Crystal	Case	Theory	Remark	Result
amorphous multicomponent oxide with In, Ga and Zn cations in a mole ratio of 5:1:6	In atom (bonded to 6 O; 2.97 Å from the defect) at an O vacancy holding two H (charge +2; as one H on metal and a hydroxyl; the missing O was bonded to 3 In; nearest metals In at 2.0 Å, In at 2.3 Å, In at 2.6 Å, In at 2.9 Å and In at 3.3 Å)	r²SCAN	not checked against measurements; a learned potential made the glass; without the cell's charged background, about 0.2 eV higher per unit of positive charge; with the core hole its sign may differ	initial-state In 1s core-level shift (CLS) from the mean In binding energy in the defect-free film -0.36 eV; In 1s binding energy shift without final-state effects, relative to the same atom in the absence of the defect 0.26 eV
polar orthorhombic (Pca21) HfO2 with Gd on 6.25% of the cation sites and compensating vacancies on 1.56% of the O sites	(111) film at +3% biaxial strain, one quasi-random Hf30Gd2O63 cell	r²SCAN+rVV10	not checked against measurements	lattice constant a 5.317 angstrom; cell length b 5.107 angstrom; unit-cell parameter c 5.121 angstrom
amorphous multicomponent oxide with In, Ga and Zn cations in a mole ratio of 2:1:2	Zn atom (bonded to 4 O; to 5 O without the defect; 3.98 Å from the defect) at an O vacancy holding two H (charge 0; as two H on metals; the missing O was bonded to 2 In and 2 Zn; nearest metals In at 2.2 Å, In at 2.2 Å, Zn at 2.6 Å, Zn at 3.1 Å and In at 3.7 Å)	HSE06 on r²SCAN geometries	such values missed their lab check; a learned potential made the glass	zinc-67 quadrupolar coupling C_Q 29.0 MHz
W(110) with 3.5 O/nm² on the terrace	etch step *WO2 + *O → WO3(g) (the W is an adatom, and takes O from the terrace), 1.13 nm² surface cell	r²SCAN+rVV10	-	W-O separation at the saddle point (bond formed in the reaction) 2.99 angstrom; W-O distance at the transition state, a bond that the reaction breaks, shorter of two 1.96 angstrom; W-O interatomic distance at the saddle point, longer of two bonds the reaction breaks 2.67 angstrom; lower bound for the TS imaginary mode (magnitude) 197 cm^-1